First-principles data

Task: estimate the HSE06 on r2SCAN geometries result for an O atom (bonded to 2 In and 2 Ga; 3.44 Å from the defect) at an O vacancy holding one H (charge -1; as H on metal; the missing O was bonded to 3 In and 1 Zn; nearest metals Zn at 1.7 Å, In at 2.0 Å, In at 2.3 Å, In at 2.3 Å and Zn at 3.0 Å) in a-InGaZnO4 (remark: such values missed their lab check; a learned potential made the glass; it may ionize in a larger cell; metals trap two of the electrons, and in HSE06 such forms are almost never as stable as charge +1).
Answer: NQCC C_Q for ¹⁷O 2.36 MHz